Computed values

amorphous In-Ga-Zn-O (In:Ga:Zn = 10:1:1), O atom (bonded to 2 In and 1 Ga; 2.51 Å from the defect) at interstitial H (charge -1; as H on metal; nearest metals In at 1.8 Å, Ga at 2.3 Å, In at 2.9 Å, In at 2.9 Å and In at 3.7 Å); r2SCAN (remark: not checked against measurements; a learned potential made the glass; usually not the lowest form at this charge; without the cell's charged background, about 0.2 eV higher per unit of positive charge; with the core hole its sign may differ); O 1s XPS binding energy shift (initial-state approximation) referenced to the mean of all O sites in the defect-free film: -0.55 eV; defect-induced initial-state shift in the O 1s binding energy of the same atom: -0.23 eV